Calculated properties

crystal	case	functional	remark	d<sub>TS</sub>(Ni-C), breaking bond [Å]	ν‡ (magnitude of the imaginary frequency, fixed slab) [cm⁻¹]	Q<sub>ads</sub>^TS (Bader, net) [e]	ΔZPE‡ (forward) [eV]
reaction Ni(CO)4* → Ni(CO)3* + CO* on Ni-terminated δ-Ni2Si(100) (axes b < a < c) precovered with 5.7 CH3 per nm²	1.05 nm² surface supercell	rev-vdW-DF2	the layer rearranges into a higher form than its reference, and a lower one may exist; the saddle is mainly another motion than the bond's breaking	2.82	18	-0.48	0.00